BEEF-vdW on rescaled rev-vdW-DF2 geometries predicts that Sn in place of one Ta atom in the top plane of the Ta(110) surface (remark: the same calculation in rev-vdW-DF2 missed its lab check on pure metals) has a substitution energy E_sub (Sn from solid α-Sn, Ta to solid Ta) of -1.39 eV and a seg. energy (ref. like site at depth 4.6 Å, negative favors this site) of -1.32 eV.
r²SCAN + Landauer transport gives Al at the Σ5 CSL twist boundary on the (001) plane of fcc Ir (substituting for Ir, 1.35 solute atoms per nm²) (remark: this method missed its lab check on pure metals' clean boundaries; may not be converged) an increase in resistance-area product over the clean boundary of 0.046 fΩ m², a RA product of 0.650 fΩ m², a mean electron reflectivity of 56.9 % and a conductance per area from the Landauer formula of 0.8745 ×10¹⁵ S/m².
rev-vdW-DF2 predicts that adsorbed acetylacetonate decomposing to CH3CCHC(CH3)O* + O* on an Al/Ni-terminated NiAl(110) slab (acac: acetylacetonate) (remark: not checked against measurements) has an energy change of the surface reaction, each species adsorbed on its own of -0.13 eV.
a collision-limit estimate on PBE0-D3(BJ) predicts that the gas-phase reaction ZnMe(vinyl) → ZnMe + vinyl (remark: not checked against measurements) has a log10 of an upper bound on the high-pressure rate constant in s⁻¹ at 200 °C of -17.7, a log10 of an upper bound on the high-pressure rate constant in s⁻¹ at 300 °C of -11.5 and a log10 of an upper bound on the high-pressure rate constant in s⁻¹ at 400 °C of -7.1.
r2SCAN meta-GGA predicts that an O atom (bonded to 1 In and 2 Ga; 2.73 Å from the defect) at interstitial H (charge -1; as H on metal; nearest metals In at 1.7 Å, Ga at 1.9 Å, Zn at 2.9 Å, Ga at 3.0 Å and Ga at 3.2 Å) in amorphous In-Ga-Zn-O (In:Ga:Zn = 3:1:2) (remark: not checked against measurements; a learned potential made the glass; usually not the lowest form at this charge; without the cell's charged background, about 0.2 eV higher per unit of positive charge; with the core hole its sign may differ) has an O 1s XPS binding energy shift (initial-state approximation) referenced to the mean of all O sites in the defect-free film of 0.19 eV and a defect-induced initial-state shift in the O 1s binding energy of the same atom of -0.18 eV.
B2GP-PLYP-D3(BJ)//ωB97X-D3(BJ) predicts that the gas-phase dissociation ZrCpCl → ZrCl + Cp (remark: not checked against measurements; a ground state's spin is unsure) has a bond dissociation energy (BDE) at 0 K of 5.21 eV.
DFT (PBEsol) predicts that arsenic substituted for silicon at the (103)[010] symmetrical tilt grain boundary in C11b-structured MoSi2 (one solute atom per 0.99 nm²) (remark: not checked against measurements) has a Rice-Wang change in work of separation per solute atom, solute left in its as-cleaved position (negative if embrittling) of -1.04 eV.
PBE0-D3(BJ)/SMD//B3LYP-D4 with no outer waters gives the aqueous conversion of [VOCl2(H2O)3] (distorted octahedral, doublet) to [VOCl2(H2O)2] (square pyramidal, doublet) (balanced by liquid water) (remark: not checked against measurements) a standard-state Gibbs free energy change (25 °C) of -3.8 kJ/mol.
scalar-relativistic Hartree-Fock gives a neutral Sb atom interacting with a neutral Cs atom in vacuum (lowest electronic state found, relative to the separate atoms) (remark: not checked against measurements) an E_int at R = 0.8 Å of 809.0 eV, an E_int at R = 0.9 Å of 519.7 eV, an E_int at R = 1 Å of 337.5 eV, an E_int at R = 1.1 Å of 225.1 eV, an E_int at R = 1.2 Å of 154.6 eV and an E_int at R = 1.3 Å of 108.7 eV.
r2SCAN meta-GGA predicts that Be on Si's site in diamond cubic Si [Fd-3m] (in its lowest form at each charge) has a diagonal component of the isotropic elastic dipole tensor, P_11 = P_22 = P_33 (charge state -2, E_F at VBM, positive for lattice expansion) of -4.5 eV.
r2SCAN meta-GGA predicts that an In atom (with a share of the trapped electrons; neighbours O at 2.20, 2.20, 2.25 and 2.46 Å; nearest metal Zn at 2.85 Å; 3.07 Å from the defect) at interstitial H (charge -1; as a hydroxyl; nearest metals Zn at 2.3 Å, Zn at 2.4 Å, Zn at 2.4 Å, Zn at 2.5 Å and In at 2.8 Å) in amorphous In-Zn oxide (In:Zn = 1:5) (remark: not checked against measurements; a learned potential made the glass; it may ionize in a larger cell; metals trap two of the electrons, and in HSE06 such forms are almost never as stable as charge +1; without the cell's charged background, about 0.2 eV higher per unit of positive charge; with the core hole its sign may differ) has an In 1s XPS binding energy shift (initial-state approximation) referenced to the mean of all In sites in the defect-free film of 0.36 eV and a defect-induced initial-state shift in the In 1s binding energy of the same atom of -0.02 eV.
rev-vdW-DF2 gives TiBr3 adsorbed on the (110) facet of Al3Ti with Al as the terminating layer (remark: the program warned about an electronic state) a shortest bond from adsorbate Ti to surface Ti of 2.68 angstrom, a nearest surface Al distance from adsorbate Ti of 2.91 angstrom, a nearest surface Al distance from adsorbate Br of 2.55 angstrom and a longest Ti-Br bond length in the adsorbate of 2.60 angstrom.